Computed values

Ti$_{2}$SSe$_{3}$ (Pm), -1.5% uniaxial strain along [100] / DFT (LDA) / density of states within about 0.2 eV of the Fermi level: 0.294 states/eV per atom